crystal; space group; theory; density [g/cm³]; mean distance to the nearest neighbour [Å]; lattice constant a [Å]; lattice constant c [Å]; mean distance from the Zn site to its 4 nearest neighbours [Å]
tetragonal Zn3GaCu2; No. 115; r2SCAN; 7.059; 2.465; 4.056; 5.619; 2.469